Simulation summary

silicon (100)-(2×1) with a single chlorine on each dimer atom, etch step (*Ge)2SiCl2 + Cl2(g) → (*Ge)SiCl3 + *GeCl (Cl2 breaking the Si-Ge back bond; once the site has reacted with 1 Cl2; Ge in place of two of the site's Si neighbours), simulation cell with a 1.18 nm² cross-section parallel to the surface by transition-state theory on r2SCAN+rVV10 (remark: this method missed its lab check on barriers; a lower path may exist; includes the strain of a crowded layer) → log10 of the rate in s⁻¹ at which a free site reacts over the barrier with the gas at 1 Torr, 25 °C -4.6, log10 of the rate in s⁻¹ at which a free site reacts over the barrier with the gas at 1 Torr, 250 °C -1.6, log10 of the rate in s⁻¹ at which a free site reacts over the barrier with the gas at 1 Torr, 600 °C 0.1, log10 k (k in s⁻¹) at 25 °C, starting from the adsorbed state 2.4, log10 k (k in s⁻¹) at 250 °C, starting from the adsorbed state 6.2
hydroxylated α-cristobalite SiO2(101) (4.9 OH/nm², single silanols), etch step (*CH2)(*O)2SiF + HCl(g) → (*CH2)(*O)SiClF + *OH (HCl breaking the Si-O back bond; CH2 in place of one of the site's O neighbours), computational cell spanning 1.63 nm² in the surface plane by transition-state theory on r2SCAN+rVV10 (remark: this method missed its lab check on barriers) → log base 10 of the number of barrier crossings per second per open site from the gas at 25 °C and 1 Torr -18.6, log base 10 of the number of barrier crossings per second per open site from the gas at 250 °C and 1 Torr -9.7, log base 10 of the number of barrier crossings per second per open site from the gas at 600 °C and 1 Torr -4.8, log₁₀ of the surface reaction rate constant k (s⁻¹) from the adsorbed state at 25 °C -14.1, log₁₀ of the surface reaction rate constant k (s⁻¹) from the adsorbed state at 250 °C -2.8, log₁₀ of the surface reaction rate constant k (s⁻¹) from the adsorbed state at 600 °C 3.2
clean germanium-terminated silicon (001) surface, 2×1, reaction Si2H6(g) → SiH3* + SiH3* (dissociative adsorption; the two halves go to neighbouring atoms of two dimers in one row) at whichever two nearby dimer atoms give the lowest path (bare Ge and bare Ge), cell cross-section 2.36 nm² parallel to the surface by transition-state theory on HSE06-D3(BJ)//r2SCAN+rVV10 (remark: r2SCAN+rVV10 missed its lab check on barriers; a lower path may exist) → decadic logarithm of the rate per available site in 1/s, from the gas phase over the barrier, at 1 Torr and 400 °C -0.4, decadic logarithm of the rate per available site in 1/s, from the gas phase over the barrier, at 1 Torr and 600 °C 0.1, decadic logarithm of the rate per available site in 1/s, from the gas phase over the barrier, at 1 Torr and 800 °C 0.4, decadic logarithm of the rate per available site in 1/s, from the gas phase over the barrier, at 1 Torr and 1000 °C 0.7, log10 k (s⁻¹) for barrier crossing from the adsorbed state, 400 °C 5.0, log10 k (s⁻¹) for barrier crossing from the adsorbed state, 600 °C 6.5
otherwise hydrogen-terminated Ge(001) 2x1 surface, reaction Si2H6(g) → SiH3* + SiH3* (dissociative adsorption) at the two atoms of one dimer (bare Ge and bare Ge), cell cross-section 2.56 nm² parallel to the surface by transition-state theory on rev-vdW-DF2//r2SCAN+rVV10 (remark: r2SCAN+rVV10 missed its lab check on barriers) → decadic logarithm of the rate per available site in 1/s, from the gas phase over the barrier, at 1 Torr and 300 °C 0.9, decadic logarithm of the rate per available site in 1/s, from the gas phase over the barrier, at 1 Torr and 400 °C 1.0, decadic logarithm of the rate per available site in 1/s, from the gas phase over the barrier, at 1 Torr and 500 °C 1.1, log10 k (s⁻¹) for barrier crossing from the adsorbed state, 300 °C 8.3, log10 k (s⁻¹) for barrier crossing from the adsorbed state, 400 °C 8.8, log10 k (s⁻¹) for barrier crossing from the adsorbed state, 500 °C 9.2